| formula | symmetry | system | theory | remark | result |
|---|---|---|---|---|---|
| BeZnTe2 | P-4m2 | - | r²SCAN | - | unit-cell edge length a 4.152 Å; lattice constant c 5.924 Å |
| Yb₂Au₃Sn₂ | C2/m, no. 12 | - | r²SCAN | - | unit-cell edge length a 8.285 Å; lattice parameter b 4.784 Å; lattice constant c 16.01 Å |
| 1T-platinum ditelluride | - | Fe_Pt center, 1 in 9 | r²SCAN | - | unit-cell edge length a 4.024 Å; lattice constant c 5.506 Å; average distance from the dopant site to its 6 nearest neighbors 2.571 Å; relative change in volume per atom -1.542 % |
| Ca₄SnP | P4/mmm, no. 123 | Bi_Sn center, 1 in 4 | r²SCAN | - | unit-cell edge length a 5.059 Å; lattice constant c 7.217 Å; average distance from the dopant site to its 8 nearest neighbors 3.240 Å; relative change in volume per atom -0.221 % |
| Rb₃CrO₈ | I4̄2m, no. 121 | Mo_Cr center, 1 in 4 | HSE06 | - | unit-cell edge length a 7.029 Å; lattice constant c 8.002 Å; average distance from the dopant site to its 8 nearest neighbors 2.003 Å; relative change in volume per atom 1.313 % |
| La₂FeAlO₆ | C2/m, no. 12 | - | PBEsol | - | unit-cell edge length a 9.420 Å; lattice parameter b 5.427 Å; lattice constant c 5.489 Å; cell angle beta (conventional cell) 125.5 degrees |
| Y2ScNiZn2 | P2/m | - | r²SCAN | - | unit-cell edge length a 4.922 Å; lattice parameter b 3.448 Å; lattice constant c 7.523 Å; density 5.675 g/cm^3; average nearest-neighbor distance ⟨d_NN⟩ 2.863 Å; average distance from Sc to its 14 nearest neighbors 3.131 Å |
| Hf₃Ti₄N₇ | I4mm, no. 107 | C_N center (site 1 of 7), 7.14% C | r²SCAN | - | unit-cell edge length a 3.105 Å; lattice constant c 30.72 Å; average distance from the dopant site to its 6 nearest neighbors 2.140 Å; relative change in volume per atom 0.451 % |
| Mg₂Cd₅ZnS₈ | Cm, no. 8 | - | r²SCAN | - | unit-cell edge length a 15.05 Å; lattice parameter b 4.074 Å; lattice constant c 14.14 Å |
| SbP₅ | Cm, no. 8 | As_P center (site 2 of 5), 1 in 30 | r2SCAN+D3(BJ) | - | unit-cell edge length a 13.17 Å; lattice parameter b 3.510 Å; lattice constant c 5.667 Å; average distance from the dopant site to its 3 nearest neighbors 2.398 Å; relative change in volume per atom 0.971 % |
| PbS | P63/mmc | Bi substituting for Pb, 1 in 18 | r²SCAN | - | unit-cell edge length a 4.121 Å; lattice constant c 7.346 Å; average distance from the dopant site to its 6 nearest neighbors 2.872 Å; relative change in volume per atom 0.058 % |
| ZrTiZnSi | F222, no. 22 | - | PBEsol | doubtful: the k-mesh, or the interpolation on it, may be too coarse | unit-cell edge length a 5.738 Å; lattice parameter b 5.745 Å |
| SrTiIr | P4/nmm | - | r²SCAN | - | unit-cell edge length a 4.276 Å; lattice constant c 8.412 Å; density 7.077 g/cm^3; average nearest-neighbor distance ⟨d_NN⟩ 2.801 Å; min. internuclear distance 2.528 Å |
| Li₂CrCl₄ | C2/c, no. 15 | K_Li center (6-fold site), 1 in 8 | r²SCAN | not the ground state | unit-cell edge length a 10.29 Å; lattice parameter b 10.44 Å; lattice constant c 7.592 Å; average distance from the dopant site to its 6 nearest neighbors 2.935 Å; relative change in volume per atom 6.176 % |
| Ba2As | I4/mmm | P substituting for As, 1 in 10 | r²SCAN | - | unit-cell edge length a 5.021 Å; lattice constant c 17.98 Å; average distance from the dopant site to its 9 nearest neighbors 3.506 Å; relative change in volume per atom -0.557 % |
| HfFe₅ | F4̄3m, no. 216 | Cu_Fe center (16-fold site), 1 in 20 | r²SCAN | - | unit-cell edge length a 6.833 Å; average distance from the dopant site to its 16 nearest neighbors 2.872 Å; relative change in volume per atom -0.239 % |
| BaSrPtZn | R3m, no. 160 | - | r²SCAN | - | unit-cell edge length a 4.473 Å; lattice constant c 24.50 Å; density 5.697 g/cm^3; average nearest-neighbor distance ⟨d_NN⟩ 2.937 Å; min. internuclear distance 2.582 Å |
| zinc hexafluorotitanate (ZnTiF₆) | R3̄, no. 148 | - | r²SCAN | - | unit-cell edge length a 5.147 Å; lattice constant c 13.52 Å |
| CuSiO3 | Pmma | Mg substituting for Si, 12.5% Mg | r2SCAN+rVV10 | not the ground state | unit-cell edge length a 8.277 Å; lattice parameter b 2.848 Å; lattice constant c 4.696 Å; average distance from the dopant site to its 4 nearest neighbors 1.926 Å; relative change in volume per atom -1.193 % |
| Y6C2PS3 | C2/m | B substituting for C, 1 in 6 | r²SCAN | - | unit-cell edge length a 6.630 Å; lattice parameter b 11.48 Å; lattice constant c 6.770 Å; average distance from the dopant site to its 6 nearest neighbors 2.603 Å; relative change in volume per atom 1.035 % |
| La₂PdAgSb₄ | P4̄m2, no. 115 | Cd_Pd center, 1 in 4 | r²SCAN | - | unit-cell edge length a 4.425 Å; lattice constant c 10.82 Å; average distance from the dopant site to its 4 nearest neighbors 2.906 Å; relative change in volume per atom 1.014 % |
| antiperovskite Y₃SnC | - | - | r²SCAN | - | unit-cell edge length a 4.888 Å |
| Rb₂K₂CdP₂ | R3̄m, no. 166 | - | r²SCAN | - | unit-cell edge length a 5.879 Å; lattice constant c 26.89 Å |
| LiAuC₂ | P6̄m2, no. 187 | Ag_Au center, 1 in 12 | r²SCAN | - | unit-cell edge length a 3.782 Å; lattice constant c 5.210 Å; average distance from the dopant site to its 2 nearest neighbors 2.022 Å; relative change in volume per atom 0.072 % |